Computed values

According to rev-vdW-DF2, the CH<sub>3</sub>NHCH/Mo(110) adsorption system has a shortest bond from adsorbate C to surface Mo of 2.14 Å, a shortest bond from adsorbate H to surface Mo of 2.05 Å, a shortest bond from adsorbate N to surface Mo of 2.25 Å, a longest C-H bond length within the adsorbate of 1.16 Å, a longest C-N bond length within the adsorbate of 1.47 Å and a N-H bond length within the adsorbate of 1.02 Å.